- AmCs2O12Te3 in R-3m: r2SCAN meta-GGA volume 16.3 Å³/atom
- AgI6Li2Sc in R3: r2SCAN with spin–orbit coupling valence spin splitting 49 meV, conduction spin splitting 0.00 meV